First-principles data

| Crystal | Space group | System | Method | Remark | Result |
|---|---|---|---|---|---|
| rhombohedral CaGe2P2 | R-3m | sheet, layer count 1 | r²SCAN+rVV10 | - | electron affinity 3.8 eV |
| rhombohedral La3Au3As2PH3 | R3 | - | HSE06 | doubtful: it includes the strain energy of another functional's geometry | ΔH_mix relative to LaAuAsH (P3m1) and LaAuPH (P3m1) -2.023 meV/atom |
| rhombohedral Fe6Co | R-3m | - | GGA-PBEsol | - | speed of sound (shear waves, polycrystal) 3.411 km/s; Debye temperature from elastic wave velocities 510.4 K |
| RbNa2SbO4 | I-42m | (100) surface, 8.9 Å film | HSE06 | - | electron affinity 3.1 eV |
| pseudobrookite Sc2TiO5 | - | - | GGA-PBEsol | - | V/N 12 Å³/atom |
| BaSn2O3 | Pnna | neutral Ba vacancy, 24-atom cell | r²SCAN+D3(BJ) | - | computed width of the largest electronic gap close to E_F 1.323 eV; computed gap between the highest occupied and lowest unoccupied levels 0.000 eV |
| Mn2Fe3Ge3 | R-3m | - | rVV10 | doubtful | compression modulus 190 GPa |
| trigonal Ti3Mo2Si3C8 | P3m1 | Al_Si (site 1 of 3), doped with 16.7% aluminum | LDA | - | density of electronic states g(E) within roughly 0.4 eV on either side of the Fermi level 0.353 states/eV per atom |